{"formula": "Al2Ti", "sg": "Cmmm", "case": "randomly distributed Ti_Al substitutional defects, 6.2 per 100 lattice sites, or 9% of the Al sites, begun with parallel moments", "xc": "DFT (PBEsol)", "remark": "relaxed without spin", "shortest distance from Ti to the nearest Ti [Å]": 2.68, "shortest distance from Ti to the nearest Al [Å]": 2.69, "shortest distance from Al to the nearest Al [Å]": 2.69}